Calculated properties

Task: estimate the WC result for MgNi2Ga in P4/mmm.
Answer: formation energy from the elements -0.33 eV per atom

Task: estimate the r²SCAN+D3(BJ)-ATM result for CsPtO6I in P312.
Answer: formation energy from the elements -0.84 eV per atom

Task: estimate the DFT-r2SCAN result for BiRhI$_{6}$ in C2, #5 (remark: doubtful: it includes the strain energy of another functional's geometry).
Answer: formation energy from the elements -0.59 eV per atom

Q: What does rMS-RPBEl give for Ti$_{2}$In in P6$_{3}$/mmc, #194?
A: The formation energy from the elements is -0.17 eV per atom.

Task: estimate the PBEsol+D3(BJ) result for Mg$_{2}$CdZn$_{2}$S$_{5}$ in I-4m2, #119 (remark: doubtful: it includes the strain energy of another functional's geometry).
Answer: formation energy from the elements -1.06 eV per atom

Q: What does vdW-DF2 give for Ba$_{4}$In$_{3}$Ga$_{3}$Si$_{2}$ in Imm2, #44?
A: The formation energy from the elements is -0.41 eV per atom.

Q: What does RPA@r²SCAN give for TiWCr$_{2}$ in Fm-3m, #225?
A: The formation energy from the elements is 0.00 eV per atom.

Q: What does PET-OMat-S (machine-learned potential) give for La$_{2}$Rh in R-3m, #166?
A: The formation energy from the elements is -0.55 eV per atom.